TiCrC2 [R-3m] | PBE (remark: doubtful) | mean atomic volume: 9.2 Å3/atom
AlP5N6 [P-6m2] | LDA | mean atomic volume: 12.5 Å3/atom
K2Au2Zr2PN3 [Fmm2] | PBE | mean atomic volume: 25.1 Å3/atom
Cs6ZnSnS6 [Cm] | PET-OMat-S+D3(BJ) (machine-learned potential) | mean atomic volume: 36.1 Å3/atom
Ni2Ge [P6_3/mmc] | PBEsol | mean atomic volume: 11.4 Å3/atom
NbTi5C2N2 [C2], +1% biaxial strain in the (001) plane | PET-OMat-S (machine-learned potential) | mean atomic volume: 12.0 Å3/atom
TaMo3S6Se2 [Pm], +1% biaxial strain in the (001) plane | PBE+D3(BJ) | mean atomic volume: 18.5 Å3/atom
GaAlAsSb [P3m1], -1% biaxial strain in the (0001) plane | MACE-MPA-0+D3(BJ) (machine-learned potential) | mean atomic volume: 25.2 Å3/atom